First-principles data

Calculations on the band of the Si-N stretch of NH2 bonded to Si (mixed with the motion of the slab's own bonds; one mode per cell) at the reacting site after the step N-H* + SiMe3(NMe2) → N-SiMe3* + HNMe2 on β-Si3N4(10-10) with surface densities of 4.5 nm⁻² for NH2 and 4.5 nm⁻² for NH (in-plane cell area of 1.3 nm²) with HSE06-D3(BJ) (remark: such values missed their lab check in r2SCAN+rVV10; the product may have lower forms) yield a harmonic wavenumber of 843 cm-1.
With r2SCAN+rVV10, we obtain for the band of the In-Cl stretch of Cl bonded to In (one mode per cell) at the reacting site after the step HfCl4 → HfCl3* + Cl* on bare InAs(110) (1.6 nm² cell) (remark: noisy force constants; the product may have lower forms) a harmonic wavenumber of 317 cm-1.
Calculations on the band of the C-C stretch of C bonded to three C and Mo (mixed with the bend of CH bonded to two C and three Mo; one mode per cell) at the reacting site after the step Pt(MeCp)Me3 → Pt(MeCp)Me2* + Me* on bare molybdenum (110) substrate (in-plane cell area of 1.1 nm²) with rev-vdW-DF2 (remark: such values missed their lab check in r2SCAN+rVV10; other bonds also changed, which the equation doesn't show; the product may have lower forms) yield a harmonic wavenumber of 806 cm-1.
Calculations on the (N_O + N_O) complex in A-lanthana (charge +2, at a 6-fold site of O and a 4-fold site of O, Cs symmetry, local vibrational mode: the only one, mainly a stretch of N-N) with r²SCAN (remark: its lab check passed, but had no case like this) yield a harmonic wavenumber of 1482 cm-1 and a harmonic wavenumber (¹⁵N in place of ¹⁴N at both of the defect's N) of 1432 cm-1.
With RPBE at r2SCAN's lattice, we obtain for the (B_Ga + V_Ga) complex in wurtzite gallium(III) nitride [P63mc, No. 186] (charge 0, C1 symmetry, local vibrational mode: the 2nd highest of 6) (remark: the ground state's spin is unsure; may lie within the host's longitudinal optical band) a harmonic wavenumber of 755 cm-1.
Calculations on the band of the Si-O stretch of O bonded to Si and Zn (mixed with the Zn-O stretch of O bonded to Si and Zn; one mode per cell) at the reacting site before the step Zn-O-H* + Hf(NMe2)4 → Zn-O-Hf(NMe2)3* + HNMe2 (earlier: ZnMe2 binds at O-H and loses Me as CH4, then H2O replaces the grafted group's Me with OH, releasing CH4) on hydroxylated (101) face of α-cristobalite SiO2 with 4.9 OH nm⁻² present as single silanols (in-plane cell area of 1.6 nm²) with PBEsol (remark: such values missed their lab check in r2SCAN+rVV10) yield a harmonic wavenumber of 1055 cm-1.
With r²SCAN, we obtain for the (Mg_In + P_In) complex in zinc-blende indium(III) phosphide [F-43m, No. 216] (charge -1, C1 symmetry, local vibrational mode: the 6th highest of 14 found about its light atoms, mostly of atoms other than the defect's P and Mg, in a phonon gap) (remark: its lab check passed, but had no case like this; further local modes may be missing) a harmonic wavenumber of 280 cm-1.
With HSE06 at r2SCAN's lattice, we obtain for interstitial N in zinc-blende GaAs [F-43m] (charge 0, C2v symmetry, local vibrational mode: the highest of 3, mainly a stretch of As-N) a harmonic wavenumber (64-site cell, one k-point) of 780 cm-1.
With PBEsol at r2SCAN's lattice, we obtain for the (Al_Y + Si_Y) complex in C-type yttria (charge +1, C1 symmetry, local vibrational mode: the highest of 5, mainly a stretch of O-Si) (remark: its lab check passed, but had no case like this) a harmonic wavenumber of 803 cm-1.
Calculations on the band of the antisymmetric B-H stretch of BH2 bonded to two Si (one mode per cell) at the reacting site after the step B2H6(g) → BH3* + BH3(g) (at the two atoms of one dimer (bare Si and bare Si)) on otherwise H-covered Si0.25Ge0.75(001)-2×1 (2.5 nm² cell) with PBEsol (remark: the product may have lower forms) yield a harmonic wavenumber of 2542 cm-1.
With rev-vdW-DF2, we obtain for the band of the scissor of NH2 bonded to Ge (one mode per cell) at the reacting site after the step NH3(g) → NH2* + H* (at neighbouring atoms of two dimers in one row (bare Ge and bare Ge)) on (2×1) reconstruction of clean Si(001) (in-plane cell area of 2.4 nm²) (remark: the product may have lower forms) a harmonic wavenumber of 1511 cm-1.
With r2SCAN+rVV10, we obtain for the band of the rock of CH3 bonded to N (the highest in wavenumber of 3 such; one mode per cell) at the reacting site after the step SiMe3* → SiMe2* + Me* (earlier: SiMe3(NMe2) dissociates at its bond to NMe2) on bare Ru(0001) (1.0 nm² cell) (remark: such values missed their lab check in r2SCAN+rVV10; the product may have lower forms) a harmonic wavenumber of 1207 cm-1 and a harmonic wavenumber with D in place of H of 1059 cm-1.